Calculated properties

Within r2SCAN+rVV10, PdAlTe$_4$ [C2/m] is found to have an avg. Bader vol. (Pd) of 18.2 Å3, an avg. Bader vol. (Al) of 7.6 Å3 and an avg. Bader vol. (Te) of 32.3 Å3.

Ca$_2$Fe$_5$B$_4$ [Fmmm] was studied in r²SCAN, where its avg. Bader vol. (Ca) equals 12.3 Å3, its avg. Bader vol. (Fe) equals 12.6 Å3 and its avg. Bader vol. (B) equals 11.2 Å3.

Within r2SCAN+U, BiMnSbO$_6$ [P$\bar{3}$1c] is found to have an avg. Bader vol. (Bi) of 17.7 Å3, an avg. Bader vol. (Mn) of 6.7 Å3, an avg. Bader vol. (Sb) of 9.0 Å3 and an avg. Bader vol. (O) of 13.4 Å3.

Within r²SCAN, CaNi2Cu [R3m] is found to have an avg. Bader vol. (Ca) of 14.6 Å3, an avg. Bader vol. (Ni) of 17.8 Å3 and an avg. Bader vol. (Cu) of 17.4 Å3.

Within r2SCAN+U, BaLaMn$_2$O$_6$ [P4/mmm] is found to have an avg. Bader vol. (Ba) of 20.2 Å3, an avg. Bader vol. (La) of 17.0 Å3, an avg. Bader vol. (Mn) of 7.0 Å3 and an avg. Bader vol. (O) of 11.4 Å3.

Within r²SCAN, La2NiSn [Pnma] is found to have an avg. Bader vol. (La) of 26.1 Å3, an avg. Bader vol. (Ni) of 19.4 Å3 and an avg. Bader vol. (Sn) of 40.9 Å3.

YCoRh$_2$Ga$_4$ [R$\bar{3}$m] was studied in r²SCAN, where its avg. Bader vol. (Y) equals 16.4 Å3, its avg. Bader vol. (Co) equals 11.8 Å3, its avg. Bader vol. (Rh) equals 19.7 Å3 and its avg. Bader vol. (Ga) equals 14.8 Å3.

Within r²SCAN, Y$_2$AuZn$_{16}$ [R3m] is found to have an avg. Bader vol. (Y) of 16.3 Å3, an avg. Bader vol. (Au) of 21.8 Å3 and an avg. Bader vol. (Zn) of 15.1 Å3.